Q: What does r²SCAN give for Si3Ge2Sn [Cm]?
A: The a is 17.60 Å, the lattice parameter b is 4.029 Å, the lattice constant c is 8.066 Å, the density is 4.157 g cm⁻³, the mean nearest-neighbor separation is 2.424 Å and the lattice parameter β (conventional cell) is 103.5 °.

Q: What does MACE-MPA-0 (machine-learned potential) give for intermetallic ZrTi3GaAl3 [Pm]?
A: The GH is 64.72 GPa, the E_Hill is 163.9 GPa, the ω_max(Γ) of the simulation cell is 301.2 cm^-1 and the mixing energy relative to Ti4GaAl3 and Zr4GaAl3 in the Pmmm structure is 23.15 meV atom⁻¹.

Task: estimate the PBE result for a Cl-on-S substitution (site 1 of 3) in a sheet of NbMoS3Se (5.56% Cl) (remark: doubtful).
Answer: work function φ 5.83 eV

Task: estimate the r2SCAN+rVV10 result for an O-on-N substitution (site 6 of 6) in indium aluminum nitride In2AlN3 [P3m1] (1 in 18) (remark: doubtful: it includes the strain energy of another functional's geometry).
Answer: ΔE_sub -1.56 eV

When HfO2 (phase not stated) is measured, the electron affinity is 2.5 eV.
Task: estimate the PBE result for t-HfO2(100) surface (5.4 Å film).
Answer: conduction band minimum below the vacuum level 2.21 eV

Q: What does PBEsol give for a (101)-oriented slab of intermetallic Th2Ag (about 9 Å thick, with Au for the outermost Ag)?
A: The work function φ is 3.39 eV.

Task: estimate the PET-OMat-S (machine-learned potential) result for SiSn [Pmma].
Answer: K0 52 GPa

Task: estimate the PBEsol result for intermetallic AuBe(001) surface [P213] (7.0 Å film).
Answer: mean nearest-neighbor separation 2.372 Å, distance between the top and bottom atomic planes of the slab 5.316 Å and shortest interatomic contact 2.348 Å

Task: estimate the PBE result for a Fe-on-Pd substitution in intermetallic PdNiZn2 [Pmmm] (1 in 8).
Answer: DOS within ~0.4 eV of EF 0.396 states/eV per atom, spin polarisation of the electronic states near the Fermi level -16.83 %, total spin magnetic moment of the cell 1.961 Bohr magnetons and largest local spin magnetic moment μ_spin 2.356 Bohr magnetons

Task: estimate the PBE result for the scandium niobium silicide ScNbSi4 [F222].
Answer: theoretical band-gap energy 0.00 eV

Q: What does PET-OMat-S (machine-learned potential) give for a neutral Si vacancy in FeSiAs [F-43m] (24-atom cell, from the pure elements)?
A: The defect formation enthalpy ΔHf is 0.82 eV.

Q: What does PBE give for SnSiGe2(11-20) surface [R3m] (6.2 Å film, hydrogen-capped)?
A: The conduction band minimum below the vacuum level is 3.23 eV.